First-principles data

Cu (Fm-3m), Mn-Mn pair (Mn on Cu's site), 108-site supercell, 4.39 Å apart, on lattice sites 4.37 Å apart, sharing 2 host neighbours, parallel moments by r2SCAN meta-GGA -> local magnetic moment on Mn 3.92 μ_B